Within DD-r²SCANH, monoclinic RbAgZnSe2 (C2/m) is found to have a calculated largest E_g near the Fermi energy of 3.139 eV and a calculated energy gap between occupied and unoccupied states of 3.139 eV. rhombohedral Ba4Au3 (R-3m) was studied in DFT-HSE06 (remark: doubtful: it includes the strain energy of another functional's geometry), where its E_f equals -0.58 eV/atom. Within r²SCAN+D4, In substituting for Ga in CaGa2As2 (P63/mmc) (1 in 28) is found to have a ΔE_sub of 0.14 eV. Substitutional La on the W site in cubic WAl12 (Im-3) (1 in 4) was studied in DFT-r2SCAN, where its ΔE_sub equals 4.09 eV. A (001) film of MoCo2 (about 8 Å thick ({0001} on the underlying hexagonal axes)) was studied in HISS (remark: doubtful), where its work function Φ equals 4.82 eV. Substitutional As on the Si site (next to 1 Mo, 5 Si and 4 W) in orthorhombic HfW2MoSi8 (Fmmm) (1 in 16) was studied in r²SCAN+SOC, where its electronic density of states near the Fermi level (within about 0.4 eV) equals 0.257 states/eV per atom. Within PET-OMat-S (machine-learned potential), CuMn2GeO6 (R3) is found to have a B_0 of 144 GPa. Within PBEsol+DMFT, substitutional Cu on the Mn site in L21 MnCo2Sn (1 in 8) is found to have a largest long-lived d-shell local moment in the paramagnetic state of 3.532 μB and a largest instantaneous d-shell moment m_inst of 3.688 μB. Within DFT-PBEsol, substitutional Tl on the Al site in tetragonal Au5Ag4Al (P4/mmm) (1 in 4) is found to have an electronic density of states near the Fermi level (within about 0.4 eV) of 0.278 states/eV per atom. the (11-20) rhombohedral Sc6TaO12 surface (R-3) (9.2 Å film) was studied in GAM, where its E_vac − E_CBM equals 2.01 eV. tetragonal Sr14CaMg (P4/mmm) was studied in mBEEF, where its electronic density of states near the Fermi level (within about 0.4 eV) equals 1.122 states/eV per atom. Within optB88-vdW, tetragonal CsRbSr2Sb2 (P4mm) is found to have a G_VRH of 6.72 GPa, a VRH-averaged elastic modulus E of 17.77 GPa, an energy of mixing ΔE_mix (reference states: RbSrSb and CsSrSb, both in space group P4/nmm) of 2.847 meV atom⁻¹, a polycrystalline Poisson's ratio ν (Hill average) of 0.322, a polycrystalline longitudinal elastic wave velocity v_l of 2.618 km s⁻¹ and a transverse sound velocity v_t of the polycrystalline aggregate of 1.343 km s⁻¹. Within HISS, monoclinic Li2MnTeO6 (C2) is found to have a calculated band gap of 4.66 eV. tetragonal Co4Ni5 (I4/mmm) was studied in MEAM (force field), where its atomic volume equals 11.0 Å3/atom. Within DFT-PBEsol, trigonal ZrTiMn4 (P-3m1) is found to have a lattice parameter along the a axis of 4.765 Å, a lattice constant c of 7.907 Å, a crystal density of 7.665 g/cm^3, an average nearest-neighbor distance ⟨d_NN⟩ of 2.483 Å and a separation of the closest pair of atoms of 2.316 Å. Zn substituting for Ni in Na2NiH4 (I4/mmm) (1 in 9) was studied in DFT (LDA) (remark: doubtful: it includes the strain energy of another functional's geometry), where its ΔE_sub equals 0.96 eV. A neutral vacancy on the Ga sublattice (site 2 of 2) in orthorhombic InGa3N2As2 (Cmm2) (32-atom cell) was studied in DFT-PBEsol, where its electronic density of states near the Fermi level (within about 0.4 eV) equals 0.165 states/eV per atom. Substitutional Nb on the Ge site in orthorhombic CuGeO3 (Pmma) (1 in 6) was studied in rVV10 (remark: not the ground state; doubtful: two programs disagree under rVV10), where its total spin magnetic moment of the cell equals 5 μB. tetragonal Sc8SnBi3 (I4mm) was studied in DFT-r2SCAN, where its crystal density equals 6.279 g/cm^3, its average nearest-neighbor distance ⟨d_NN⟩ equals 3.009 Å, its lattice parameter along the a axis equals 6.067 Å, its lattice constant c equals 15.88 Å, its average bond length from Sn to its 9 closest atoms equals 3.056 Å and its average bond length from Bi to its 9 closest atoms equals 3.085 Å. Within r²SCAN+D3(BJ)-ATM, substitutional Bi on the Nb site in orthorhombic KNbO3 (Amm2) (1 in 6) (remark: doubtful: it includes the strain energy of another functional's geometry) is found to have a ΔE_sub of 7.62 eV. Within DFT-PBEsol, substitutional Ti on the Fe site in orthorhombic FeVO4 (Pnc2) (1 in 4) (remark: not the ground state) is found to have an electronic density of states near the Fermi level (within about 0.4 eV) of 0.400 states/eV per atom, a spin polarization near the Fermi level of -82.03 %, a total spin magnetic moment of the cell of 14 μB and a largest local magnetic moment (spin contribution) of 3.605 μB. Within r²SCAN+SOC, substitutional In on the Sb site in trigonal SrAgCu2Sb2 (P-3m1) (1 in 8) is found to have a ΔE_sub of 0.55 eV. Within v2-sregTM, substitutional Sn on the Te site (site 1 of 3) in monoclinic TaTe2 (C2/m) (2.78% Sn) is found to have an electronic density of states near the Fermi level (within about 0.4 eV) of 0.416 states/eV per atom. Within DFT-HSE06, Rh5Co (P-3m1) (remark: doubtful: it includes the strain energy of another functional's geometry) is found to have an E_f of -0.04 eV/atom.